Simulation summary

| compound | symmetry | case | method | remark | result |
|---|---|---|---|---|---|
| ZnAuMg2Ba | I4mm | (100) surface, 6.7 Å slab | HSE06 | - | work function Φ 3.1 eV |
| GaCo2Cr | Fm-3m | Si substituting for Ga (Si_Ga), 1 out of 8 | PBEsol | - | density of states within about 0.4 eV of the Fermi energy 0.918 states/eV per atom; spin polarization ratio near the Fermi energy 83.24 %; cell spin magnetic moment 25.04 Bohr magnetons; maximum local spin moment 1.691 Bohr magnetons |
| InGaAlN2P | C2 | - | PBEsol | doubtful: it relaxed to a cell whose proportions differ from the given one's by over 8% | density of states within about 0.4 eV of the Fermi energy 0.072 states/eV per atom; formation energy referenced to the Imm2 phases of Ga2AlN2P and In2AlN2P 3.087 meV/atom |
| YAu2In | P63/mmc | (10-10) surface, 12.2 Å film | PBEsol | doubtful | density of states within about 0.2 eV of the Fermi energy 0.542 states/eV per atom |